bare Si0.5Ge0.5(100), with buckled dimers (p(2×2)) versus amorphous SiO2 with 4.1 OH per nm², initial uptake of SiHCl3 with no inhibitor, p_precursor = 10 Pa
functional: transition-state theory on rev-vdW-DF2//r2SCAN+rVV10 (no better than guessing on published processes)
remark: this method missed its lab check on sticking probabilities; first steps on ideal surfaces, not a film's selectivity; one patch of a glass that a learned potential made; the slab has a lower form; this approach missed its lab check on selectivity
log10 of the uptake rate on bare SiGe over that on SiO2 (400 °C): 3.5
log10 of the uptake rate on bare SiGe over that on SiO2 (500 °C): 2.7

unsupported (-101) nanosheet comprising 8 cationic layers of m-ZrO2 (P21/c), 2 H2O(ads) per side per cell, cell area 35 Å²
functional: r2SCAN+rVV10
remark: not checked against measurements
mean cation Bader charge in cation layer 1 (counted from the surface, mean of both faces): 2.67 e
mean cation Bader charge in cation layer 2 (counted from the surface, mean of both faces): 2.67 e
mean cation Bader charge in cation layer 3 (counted from the surface, mean of both faces): 2.67 e
mean cation Bader charge in cation layer 4 (counted from the surface, mean of both faces): 2.67 e

low-density non-crystalline InGaZnO4 (mass density 5.24 g/cm³), Ga atom (bonded to 4 O at 1.81 to 1.89 Å) (the lower in coupling of 2 such), non-defective cell, melt-quench realization 2
functional: r2SCAN with semicore states
remark: such values missed their lab check; a learned potential made the glass
quadrupole coupling C_Q of ⁷¹Ga: -9.5 MHz

bare rutile SnO2(110), reaction Sn* + Hacac(g) → Sn(acac)* + H* (on O) at a top Sn atom (originally bonded to 5 O), 1.29 nm² cell
functional: rev-vdW-DF2//r2SCAN+rVV10
remark: not checked against measurements; sensitive to the slab's thickness
reaction energy of the ligand's uptake: -2.56 eV

gas-phase reaction AlMe2(tBu) → AlHMe2 + Me2C=CH2
functional: r2SCAN-D4//PBE0-D3(BJ)
remark: the same calculation in ωB97M-V missed its lab check
activation enthalpy at 298 K (one step): 106.7 kJ/mol

the gas-phase reaction cyclo[CH(CH2CH3)CH2CH2CH2CH2CH2] → cyclo[C(CHCH3)CH2CH2CH2CH2CH2] + H2
functional: rev-vdW-DF2//PBE0-D3(BJ)
remark: not checked against measurements
reaction enthalpy at 298 K: 101.9 kJ/mol

CHNH(a) → CH(a) + NH(a), CoAl(110), Al/Co termination
functional: rev-vdW-DF2
C-N distance in the transition state (breaking bond): 1.87 Å
magnitude of the transition state's imaginary frequency (rigid slab): 476 cm-1
net Bader charge on the adsorbate in the transition state: -1.64 e
zero-point correction to the forward barrier: -0.08 eV

amorphous SiO2 with a surface OH density of 4.1 nm⁻², etch step (*O)SiF3 + HBr(g) → *OH + SiBrF3(g) (HBr breaking the last Si-O back bond; once the site has reacted with 2 HF), Si site with initial Si-F bond lengths of 1.56, 1.57 and 1.57 Å and Si-O of 1.60 Å, cleavage of the 1.60 Å bond, 1.45 nm² surface cell
functional: r2SCAN+rVV10
remark: one patch of a glass that a learned potential made; one site of one small amorphous model; the surface is metastable, as it has a lower form; so low a frequency is only rough
lower bound on the transition state's imaginary frequency: 129 cm-1

HCl-mediated splitting of the Ti–O bond in the Ti(OH)3-OSi(OH)3 cluster model of titanium silicate in aqueous media, pathway with the new ligand coordinating to the metal first, 3 additional explicit waters, preformed etchant complex at 1 mol/L
functional: r2SCAN-D4/SMD//B3LYP-D4
remark: this method missed its lab check; the change with temperature is unreliable; the metal has fewer neighbors than in many solids, so may react far more easily than its film; the metal may hold too few waters; ωB97M-V's barriers on metals are below measured ones; forms with a further bridge, which can be much lower, were left out
log10 of the Eyring rate per bond in s⁻¹ (80 °C, 1 mol/L of preassociated etchant): 7.8

hydrogen loss from adsorbed CH3NCH2 (CH3NCH2* → CH2NCH2* + H*) on the Mo/Si-terminated (110) slab of tetragonal MoSi2
functional: RPBE//rev-vdW-DF2
activation barrier from the adsorbed reactant: 1.04 eV
energy of the transition state relative to the gas-phase reactant: 0.02 eV

normal spinel MgAl2O4, As-on-Mg substitution (As_{Mg}), chemical potentials referenced to the elemental phases
functional: DFT-HSE06
remark: not checked against measurements
formation energy with Fermi level in mid gap: 6.75 eV
most stable charge with Fermi level in mid gap: 1 e
formation energy with Fermi level at valence band top (charge +3): -2.74 eV
formation energy with Fermi level at valence band top (charge +1): 3.16 eV
formation energy with Fermi level at valence band top (charge 0): 7.80 eV
formation energy with Fermi level at valence band top (charge -1): 13.38 eV

the reaction CHC* → CH* + C* on Co/Si-terminated CoSi(100)
functional: harmonic transition-state theory on rev-vdW-DF2
remark: this method missed its lab check on barriers
log10 of the forward rate constant in s⁻¹ (200 °C): -2.7
log10 of the forward rate constant in s⁻¹ (300 °C): 0.0
log10 of the forward rate constant in s⁻¹ (400 °C): 1.8

Sr2Rh5B4 (Fmmm), r²SCAN geometry, a < b < c setting
functional: HSE06 + Boltzmann transport with a constant mean free path
remark: the same calculation in r2SCAN missed its lab check
apparent carrier density from the size of the mean Hall coefficient at 295 K: 1.32 ×10²² cm⁻³
Hall mobility at 295 K per nm of mean free path: 2.26 cm²/(V s)

NH3* on Al/Ir-terminated IrAl(110), simulation cell of 1.02 nm² in the surface plane
functional: rev-vdW-DF2
work function (3.9 per nm²): 2.68 eV
mean Bader charge per adsorbate (3.9 per nm²): -0.02 e
work function (4.9 per nm²): 2.51 eV
mean Bader charge per adsorbate (4.9 per nm²): -0.03 e
work function (5.9 per nm²): 2.47 eV
mean Bader charge per adsorbate (5.9 per nm²): -0.07 e

perovskite SrTiO3 with 1 Hf for Ti in 4 formula units, (001) film at +2% biaxial strain, space group P1
functional: DFT-PBEsol
remark: not checked against measurements; for one orientation of the dopants
lowest zone-center optical phonon (20-atom cell, no LO-TO splitting): 55 cm-1
highest zone-center optical phonon (20-atom cell, no LO-TO splitting): 818 cm-1

the gas-phase reaction GeF4(NHMe2) → GeF4 + HNMe2
functional: PBE0-D3(BJ)
remark: not checked against measurements
bond dissociation enthalpy at 298 K: 90.0 kJ/mol
reaction entropy at 298 K and 1 bar: 162 J/(mol K)

amorphous In-Ga-Zn-O (In:Ga:Zn = 4:2:3), O atom (bonded to 3 In and 1 Zn; 3.75 Å from the defect) at interstitial H (charge -1; as H on metal; nearest metals In at 1.7 Å, In at 2.1 Å, Zn at 2.9 Å, Ga at 3.0 Å and In at 3.1 Å)
functional: HSE06 on r2SCAN geometries
remark: such values missed their lab check; a learned potential made the glass; usually not the lowest form at this charge
quadrupole coupling C_Q of ¹⁷O: -3.50 MHz

Hf(NMe2)4 adsorbed on diamond(100)-(2×1), with one H on each dimer atom, molecularly adsorbed at 0.99 per nm²
functional: r2SCAN+rVV10
remark: not checked against measurements
adsorption energy (negative if bound): -0.72 eV

gas-phase dissociative electron attachment e⁻ + BH(NMe3) → B(NMe3) + H⁻
functional: r2SCAN-D4//ωB97X-D3(BJ)
remark: not checked against measurements; a ground state's spin is unsure
thermochemical threshold energy at 0 K: 2.77 eV

hydroxylated MgO(111) at a bridging OH density of 13.1 nm⁻², reaction OH* + aniline → NHPh* + H2O (surface group's replacement), 0.91 nm² slab cell
functional: ωB97M-V//r2SCAN+rVV10
remark: not checked against measurements; includes a rearrangement after desorption; the product isn't quite the equation's
desorption energy of the gaseous product: -1.04 eV

gaseous PHF2, name: difluorophosphine
functional: PBE0-D3(BJ)//ωB97X-D3(BJ)
remark: not checked against measurements; the ion is at best metastable
adiabatic electron affinity: 0.15 eV
anion vertical detachment energy: 2.72 eV

silicon in place of an titanium atom in amorphous Ti38B25N37, mean across local environments, one per site
functional: RPBE on r2SCAN geometries
remark: not checked against measurements; a learned potential made the glass
substitution energy (against bulk Si and bulk Ti): 2.96 eV

ScF3(100) at its fivefold site, ligand transfer F* + Hacac → acac* + HF, which hands acac to a top Sc atom (originally bonded to 5 F), 1.62 nm² cell
functional: transition-state theory on ωB97M-V//r2SCAN+rVV10
remark: r2SCAN+rVV10 missed its lab check on barriers; a higher saddle may lie on the way; a lower path may exist; the products lie above the transition state
log10 of the rate constant of crossing the barrier in s⁻¹ (from the adsorbed state, 150 °C): 1.3
log10 of the rate constant of crossing the barrier in s⁻¹ (from the adsorbed state, 250 °C): 3.3
log10 of the rate constant of crossing the barrier in s⁻¹ (from the adsorbed state, 350 °C): 4.7

Ca and Zr co-doped wurtzite GaN (8.33% and 8.33% of cation sites, respectively), (0001)-oriented film at +2% biaxial strain, single Ga40Ca4Zr4N48 special quasirandom structure
functional: DFT-r2SCAN
remark: not checked against measurements
lattice constant a: 3.339 Å
lattice constant c: 5.163 Å

gas-phase ion-pair formation e⁻ + Mn(allyl)2 → Mn(allyl)⁺ + allyl⁻ + e⁻
functional: B2GP-PLYP-D3(BJ)//ωB97X-D3(BJ)
remark: not checked against measurements; a ground state's spin is unsure; spin-contaminated
thermochemical threshold energy at 0 K: 8.44 eV

H-terminated Si(100)-(2×1), one H per dimer atom, with 5.1 HCl per nm² adsorbed, lateral cell area of 1.18 nm²
functional: r2SCAN+rVV10
remark: a rebuilt layer, which a real surface needn't reach
mean Bader charge before the modification (lifted surface Si bonded to 3 Cl of the added atoms): 0.68 e
mean Bader charge after the modification (lifted surface Si bonded to 3 Cl of the added atoms): 1.87 e
mean length of the intact back bonds to Si before the modification (lifted surface Si bonded to 3 Cl of the added atoms): 2.408 Å
mean length of the intact back bonds to Si after the modification (lifted surface Si bonded to 3 Cl of the added atoms): 2.339 Å

gas-phase ion-pair formation e⁻ + GeCl3(SMe) → GeCl2(SMe)⁺ + Cl⁻ + e⁻
functional: r2SCAN-D4//ωB97X-D3(BJ)
remark: not checked against measurements
thermochemical threshold energy at 0 K: 7.82 eV

neutral loss of H2O on electron ionization of gaseous SiH2(OH2) (products: SiH2⁺ + H2O + 2 e⁻)
functional: CCSD(T)//ωB97X-D3(BJ)
remark: not checked against measurements
thermochemical threshold energy at 0 K: 9.63 eV

a Ge dangling bond (backed by three Ge) near the interface of GeO2 on Ge(001), 1.5 Å into the Ge from interface 2, total charge 0, reaction: Ge-H → bare Ge + H in a nearby bond
functional: r2SCAN + transition-state theory with a kT/h prefactor
remark: one path at one site in one model; not checked against measurements
log10 of the zero-point-corrected forward rate per second (at 125 °C): -11.0
log10 of the zero-point-corrected forward rate per second (at 400 °C): -1.0
log10 of the zero-point-corrected reverse rate per second (at 125 °C): 5.3
log10 of the zero-point-corrected reverse rate per second (at 400 °C): 8.6

zinc-blende InAs (F-43m), Zr on In's site, in the growth that favours it most, with chemical potentials relative to the elements of -2.44 eV for Zr and -0.45 eV for In
functional: r2SCAN+rVV10 with HSE06 band edges + a hydrogenic model with r2SCAN's band mass
remark: not checked against measurements
formation energy with Fermi level at valence band top (charge 0): 1.59 eV

intermediate along the protonolysis pathway MoO2I2(g) + N2H4(g) → MoO2(NH2NH)I(g) + HI(g), on the singlet surface, old H-N bond retained and new Mo-N bond formed, other reacting bonds absent
functional: r2SCAN-D4//ωB97X-D3(BJ)
remark: not checked against measurements
enthalpy at 298 K relative to the separated reactants: -13.2 kJ/mol

Rh (Fm-3m), randomly placed P atoms on Rh sites, 5.8 per 100 lattice sites
functional: DFT-PBEsol
density: 12.2 g/cm³
volume change from the perfect crystal with as many sites (uncertain by 0.5 points or more): -0.4 %